Computed values

formula & symmetry & system & theory & isotropic ¹³C hyperfine coupling a [MHz] & axial ¹³C hyperfine coupling b (A∥ = a + 2b) [MHz] & net spin on the atom (in its Voronoi cell) [electrons] \\
\hline
C & #227 & S(C)-Si(C) pair, charge -1, spin 1/2, about Cs symmetry, nucleus: C with 4 C at 1.50 to 1.57 Å, 1.5 Å from the atom with the most spin & PBEsol on HSE06 geometries & 44.0 & 0.95 & 0.010 \\
4H-SiC & - & Re(Si), 4H polytype, charge +1, spin 1, on the quasi-cubic site of Si, about C3v symmetry, nucleus: C with 3 Si at 1.90 to 1.91 Å and 1 Re at 1.99 Å, 1.99 Å from the atom with the most spin & DD-PBE0 on HSE06 geometries & -13.1 & -0.94 & 0.056 \\